DFT results

Compound; Space group; Theory; Shortest distance from Tl to its first shell of neighbours [Å]; Longest distance from Tl to its first shell of neighbours [Å]
Y2Ni6AlTl3; C2/m; r2SCAN; 2.578; 2.842